{"compound": "HfPd4Pt4", "space_group": "I4/mmm, No. 139", "method": "r2SCAN meta-GGA", "unscreened plasma energy of free electrons [eV]": 5.25, "least unscreened plasma energy over polarisations [eV]": 4.81, "lowest plasmon [eV]": 22.15, "plasmonic quality −ε1/ε2 at 633 nm": 0.27, "sunlight absorbed by an opaque piece [%]": 34, "daylight through a 10 nm film [%]": 21}
{"compound": "K2BeTe2", "space_group": "Ibam", "method": "r2SCAN+rVV10", "energy of formation [eV/atom]": -0.97}
{"compound": "La2Rh2Ge", "space_group": "C2/c, No. 15", "method": "r2SCAN meta-GGA", "bulk modulus [GPa]": 94}
{"compound": "DyMn12", "space_group": "I-4m2, No. 119", "method": "r2SCAN meta-GGA", "states at the Fermi level per eV per atom of its element (Dy 5d)": 0.53, "states at the Fermi level per eV per atom of its element (Mn 3d)": 0.27}
{"compound": "ScNi4B", "space_group": "P6/mmm, No. 191", "method": "r2SCAN meta-GGA", "unscreened plasma energy of free electrons [eV]": 3.86, "least unscreened plasma energy over polarisations [eV]": 2.98, "lowest plasmon [eV]": 14.50, "plasmonic quality −ε1/ε2 at 633 nm": 0.33, "sunlight absorbed by an opaque piece [%]": 35, "daylight through a 10 nm film [%]": 20}
{"compound": "potassium tetrafluoropalladate(II)", "space_group": "C2/m, No. 12", "method": "HSE06 hybrid DFT", "theoretical least direct gap [eV]": 4.44, "theoretical band gap with spin-orbit coupling [eV]": 4.28, "theoretical least direct gap with spin-orbit coupling [eV]": 4.36}
{"compound": "V3MoO6", "space_group": "R3, No. 146", "method": "r2SCAN+U", "mean Bader charge (V) [e]": 1.94, "mean Bader charge (Mo) [e]": 1.97, "mean Bader charge (O) [e]": -1.30}
{"compound": "La4C5", "space_group": "Pbam", "method": "r2SCAN meta-GGA", "resistivity times mean free path along worst axis [×10⁻¹⁶ Ω m²]": 35.1}
{"compound": "Na2CrSnBr6", "space_group": "P1, No. 1", "method": "r2SCAN+U+rVV10", "volume [Å³/atom]": 29.1}
{"compound": "La6Ge2N", "space_group": "P21/c, No. 14", "method": "r2SCAN meta-GGA", "quadrupole coupling size (N) [MHz]": 0.235, "highest NQR line (N) [MHz]": 0.212}
{"compound": "RaSrGa4O8", "space_group": "Imm2, No. 44", "method": "r2SCAN meta-GGA", "field gradient Vzz (Ga) [×10²¹ V/m²]": 2.05, "field gradient's asymmetry (Ga)": 0.86, "quadrupole coupling size (Ga) [MHz]": 8.48, "highest NQR line (Ga) [MHz]": 4.73}
{"compound": "Na2CoFeF8", "space_group": "Cmmm", "method": "r2SCAN+U", "net moment [μB/atom]": 0.08}
{"compound": "YTaSn", "space_group": "P4/nmm, No. 129", "method": "r2SCAN meta-GGA", "electrons per atom (filled shells, Y 4d)": 2.1, "band centre from the Fermi level (filled shells, Y 4d) [eV]": -1.88, "electrons per atom (filled shells, Ta 5d)": 4.0, "band centre from the Fermi level (filled shells, Ta 5d) [eV]": -1.76, "electrons per atom (filled shells, Sn 5s)": 1.3, "band centre from the Fermi level (filled shells, Sn 5s) [eV]": -7.99}
{"compound": "Zr6VBi2", "space_group": "P-62m", "method": "r2SCAN meta-GGA", "theoretical band gap [eV]": 0.00}
{"compound": "Cs2LiCrI6", "space_group": "P-3m1", "method": "r2SCAN+U+rVV10", "mean Bader basin volume (Cs) [Å³]": 40.3, "mean Bader basin volume (Li) [Å³]": 3.9, "mean Bader basin volume (Cr) [Å³]": 11.7, "mean Bader basin volume (I) [Å³]": 47.8}
{"compound": "ScAlTe3", "space_group": "Ama2, No. 40", "method": "r2SCAN+rVV10", "electron mass (along a) [m_e]": 0.31, "electron mass (along c) [m_e]": 1.2}